Computed values

r2SCAN meta-GGA predicts that the (110) intermetallic Mg<sub>8</sub>Bi surface (I4/mmm, #139) (d<sub>slab</sub> = 13.7 Å) has a γ<sub>surf</sub> of 0.8 J m⁻². HSE12s predicts that the (101) intermetallic Co<sub>2</sub>CuAl<sub>3</sub> surface (P4/mmm, #123) (d<sub>slab</sub> = 13.4 Å) (remark: doubtful: it includes the strain energy of another functional's geometry) has a γ<sub>surf</sub> of 2.4 J m⁻². DFT-LDA predicts that the (110) intermetallic TiV<sub>2</sub>Mo surface (Fm-3m, #225) (d<sub>slab</sub> = 8.6 Å) (remark: doubtful: it includes the strain energy of another functional's geometry) has a γ<sub>surf</sub> of 2.7 J m⁻². optB86b-vdW predicts that the (110) L21 MnCu<sub>2</sub>Al surface (d<sub>slab</sub> = 8.3 Å) (remark: doubtful: it includes the strain energy of another functional's geometry) has a γ<sub>surf</sub> of 1.8 J m⁻².